Computed values

## vacuum-separated ZrO2 (101) slab containing 5 cation planes and constructed from the tetragonal structure (space group P42/nmc), indexed on a 3.6 × 3.6 × 5.2 Å cell, with 1 NH3 taken up on each face per 45 Å² cell
r2SCAN+rVV10 results
remark: not checked against measurements
layer-resolved ECoN averaged over both slab faces, cation layer 1 from the surface: 5.9
layer-resolved ECoN averaged over both slab faces, cation layer 2 from the surface: 6.7
layer-resolved ECoN averaged over both slab faces, cation layer 3 from the surface: 6.7

## Pca2_1 Hf0.5Zr0.5O2 (111) slab in vacuum (5 cation layers), polar axis c, Hf and Zr in alternate planes, with 2 H2O taken up on each face and 1 × (H⁺ taken off on the positive face and H⁺ added on the negative face) per 45 Å² cell
r2SCAN+rVV10 results
remark: not checked against measurements
layer-resolved ECoN, cation layer 1 from the positive (P+) polar surface: 6.5
layer-resolved ECoN, cation layer 2 from the positive (P+) polar surface: 6.8
layer-resolved ECoN, cation layer 3 from the positive (P+) polar surface: 6.8
layer-resolved ECoN, cation layer 4 from the positive (P+) polar surface: 6.7
layer-resolved ECoN, cation layer 5 from the positive (P+) polar surface: 6.4

## a free-standing (111) film of 5 cation layers cut from polar orthorhombic (Pca21) HfO2, polar axis c, at -3% biaxial strain, bare, faces named by its polarization as cut
r2SCAN+rVV10 results
remark: not checked against measurements; the film left that phase as it relaxed, and what it became depends on the search
layer-resolved ECoN, cation layer 1 from the positive (P+) polar surface: 6.6
layer-resolved ECoN, cation layer 2 from the positive (P+) polar surface: 7.2
layer-resolved ECoN, cation layer 3 from the positive (P+) polar surface: 7.0
layer-resolved ECoN, cation layer 4 from the positive (P+) polar surface: 7.2
layer-resolved ECoN, cation layer 5 from the positive (P+) polar surface: 6.6